Calculations on Va<sub>O</sub><sup>0</sup> (next to 1 Nb) in La<sub>2</sub>NbO<sub>5</sub> (I4/m) (32-atom supercell) with N12 (remark: doubtful) yield a total spin moment per cell of 0.500 μB and a largest single-site spin moment (m<sub>max</sub>) of 0.161 μB.

With PBEsol+SOC, we obtain for Va<sub>Zr</sub><sup>0</sup> (4-fold site) in Zr<sub>3</sub>SiO<sub>8</sub> (I-42m) (24-atom supercell) a total spin moment per cell of 3.999 μB, a largest single-site spin moment (m<sub>max</sub>) of 0.594 μB and a largest single-atom μ<sub>orb</sub> (magnitude) of 0.004 μB.

With TASK, we obtain for Lu<sub>Mg</sub> in ringwoodite (Mg<sub>2</sub>SiO<sub>4</sub>) (site fraction 1/8) a total spin moment per cell of 0.995 μB and a largest single-site spin moment (m<sub>max</sub>) of 0.472 μB.

With r2SCAN meta-GGA, we obtain for a neutral Cu interstitial in Ba2ZrGeO6 (Fm-3m) (40-atom cell) (remark: doubtful) a total spin moment per cell of 0.362 μB and a largest single-site spin moment (m<sub>max</sub>) of 0.050 μB.